am-InGaZnO₄, O atom (bonded to 1 In and 2 Zn; 3.79 Å from the defect) at interstitial H (charge +1; as a hydroxyl; nearest metals In at 2.5 Å, Ga at 2.5 Å, Zn at 2.5 Å, In at 2.5 Å and In at 3.0 Å) by LAK on r2SCAN geometries (remark: such values missed their lab check; a learned potential made the glass) -> quadrupole coupling C_Q of ¹⁷O 5.40 MHz